At the vdW-DF level, SrLaAuS$_3$ in Cmcm, orthorhombic (remark: doubtful) shows an electron effective mass of 0.33 m_e.
At the PET-MAD-S 1.6 (machine-learned potential) level, Ca$_3$Sn$_2$PbSe$_6$ in C2/m, monoclinic shows a volume of 27.2 Å³/atom.
At the GAM level, Sb3Se2 in R-3m (-3.6% biaxial strain in the (0001) plane, other dimensions held) shows a lowest optical phonon at the zone centre (negative if imaginary) of 18.82 cm⁻¹.
According to r²SCAN, ordered Cd$_{0.8}$Mg$_{0.2}$Se$_{0.2}$Te$_{0.8}$ in R3m, rhombohedral has a density of 5.251 g/cm³, a mean distance to the nearest neighbour of 2.772 Å, a lattice constant a of 4.567 Å, a lattice constant c of 55.85 Å and a mean distance from the Mg site to its 4 nearest neighbours of 2.793 Å.
According to HSE06+D3(BJ), CuF3 in C2/m has a lowest optical phonon at the zone centre (negative if imaginary) of 168.4 cm⁻¹.
At the PET-OMAD-S (machine-learned potential) level, Cd$_2$Zn$_4$Se$_3$Te$_3$ in P3m1, trigonal shows a lowest optical phonon at the zone centre (negative if imaginary) of 18.41 cm⁻¹, a mean lattice thermal conductivity at 300 K of 3.325 W/(m K), a lattice thermal conductivity across the c axis at 300 K of 3.631 W/(m K), a lattice thermal conductivity along the c axis at 300 K of 2.714 W/(m K) and a mean lattice thermal conductivity at 300 K with a single isotope of each element of 3.384 W/(m K).
At the GGA-PBEsol level, AgZnAlTe$_3$ in Cm, monoclinic shows a shear modulus (Hill average) of 19.06 GPa, a Young's modulus (Hill average) of 50.69 GPa, a Poisson's ratio (Hill average) of 0.330, a longitudinal speed of sound in a polycrystal of 3.688 km/s and a transverse speed of sound in a polycrystal of 1.859 km/s.
At the AM05 level, SnMoGe$_2$ in Pmc2$_1$, orthorhombic shows a density of states within about 0.2 eV of the Fermi level of 0.303 states/eV per atom.